HSE run on Be5MgNiO8 (Immm, orthorhombic) finished: computed band gap = 3.42 eV
HSEsol run on Ag3Au2, (100)-oriented film, approximately 10 Å thick, with Cd on the outermost Ag sites finished: computed band gap = 0.00 eV
HSE12 run on (10-10) Ga3Pt2Sc3 surface (P-62m, hexagonal), film 18.3 angstroms in thickness finished: computed band gap = 0.00 eV
vdW-DF3-opt1 run on (10-10) Al3CoSc3Sn2 surface (P-62m, hexagonal), film 6.0 angstroms in thickness finished: computed band gap = 0.00 eV
WC run on CrPd2Au6 (C2/m), (010) surface, 7.9 Å film (remark: not the ground state) finished: computed band gap = 0.00 eV
TM run on (100) As2Ir2Sr surface (I4/mmm, tetragonal), film 8.1 angstroms in thickness finished: computed band gap = 0.00 eV
r²SCAN+SOC run on Sc4PtCu2Al (R-3m), (11-20) surface, 11.5 Å film finished: computed band gap = 0.00 eV
HSE run on Au4HfV (P4/mmm, tetragonal) finished: computed band gap = 0.00 eV